First-principles data

PtZn7Cd (space group Fmm2) by r²SCAN → elastic Debye temperature θD 217.8 K
Sc5Ir6Al (space group Immm) by r²SCAN → elastic Debye temperature θD 365.0 K
BaZnCdGa2 (space group Imm2), lattice parameters set to BaZnInGa2 values by PBEsol → elastic Debye temperature θD 246.8 K
Lu2Si2S7 (space group C2/m) by r²SCAN → elastic Debye temperature θD 317.2 K